{"formula": "methylated amorphous SiO2 (a model of SiOCH), with 2.8 Si-CH3 and 1.4 OH per nm²", "case": "reaction butanal → C4H8O(CH3)* (in which the surface's Si-C bond parts, with what it took from the surface in brackets), 1.45 nm² cell, gas at 10 Pa", "xc": "transition-state theory on rev-vdW-DF2//r²SCAN+rVV10", "remark": "this method missed its lab check on sticking probabilities; one patch of a glass that a learned potential made; the slab may have a lower form; with estimated vibrations", "log10 of the rate constant of the reaction from the adsorbed state in s⁻¹ (250 °C)": -13.5}